Simulation summary

## Ga-Zn-O in the amorphous phase (Ga:Zn at. ratio 2:1), O atom (bonded to 3 Ga; 2.50 Å from the defect) at an O vacancy holding one H (charge +1; as H on metal; the missing O was bonded to 3 Ga; nearest metals Ga at 1.8 Å, Ga at 2.0 Å, Ga at 2.3 Å, Ga at 3.3 Å and Zn at 3.4 Å)
r²SCAN results
remark: not checked against measurements; a learned potential made the glass; without the cell's charged background, about 0.2 eV higher per unit of positive charge; with the core hole its sign may differ
O 1s XPS binding energy shift (initial-state approximation) referenced to the mean of all O sites in the defect-free film: -0.14 eV
initial-state ΔBE(O 1s) vs. the same atom without the defect: 0.39 eV

## amorphous InGaZnO4 of low density (5.53 g/cm³), O atom (bonded to 1 In, 1 Ga and 1 Zn; 2.51 Å from the defect) at interstitial H (charge +1; as a hydroxyl; nearest metals Zn at 2.4 Å, Ga at 2.6 Å, Ga at 2.6 Å, In at 3.1 Å and Zn at 3.2 Å)
r²SCAN results
remark: not checked against measurements; a learned potential made the glass; without the cell's charged background, about 0.2 eV higher per unit of positive charge; with the core hole its sign may differ
O 1s XPS binding energy shift (initial-state approximation) referenced to the mean of all O sites in the defect-free film: -0.17 eV
initial-state ΔBE(O 1s) vs. the same atom without the defect: 0.08 eV

## amorphous In-Ga-Zn oxide (In:Ga:Zn = 2:1:1), O atom (bonded to 2 In and 1 Ga; 3.26 Å from the defect) at an O vacancy (charge +2; the missing O was bonded to 2 In and 1 Zn; nearest metals In at 2.2 Å, Zn at 2.4 Å, In at 2.4 Å, In at 3.1 Å and Zn at 3.2 Å)
r²SCAN results
remark: not checked against measurements; a learned potential made the glass; without the cell's charged background, about 0.2 eV higher per unit of positive charge; with the core hole its sign may differ
O 1s XPS binding energy shift (initial-state approximation) referenced to the mean of all O sites in the defect-free film: -0.01 eV
initial-state ΔBE(O 1s) vs. the same atom without the defect: 0.04 eV

## amorphous oxide with a metal composition of In:Ga:Zn = 3:1:2, O atom (bonded to 2 In, 1 Ga and 1 Zn; to 1 In, 1 Ga and 1 Zn without the defect; 2.99 Å from the defect) at interstitial H (charge +1; as a hydroxyl; nearest metals In at 2.6 Å, In at 2.7 Å, In at 2.8 Å, Ga at 2.8 Å and In at 2.9 Å)
r²SCAN results
remark: not checked against measurements; a learned potential made the glass; without the cell's charged background, about 0.2 eV higher per unit of positive charge; with the core hole its sign may differ
O 1s XPS binding energy shift (initial-state approximation) referenced to the mean of all O sites in the defect-free film: 0.33 eV
initial-state ΔBE(O 1s) vs. the same atom without the defect: 0.32 eV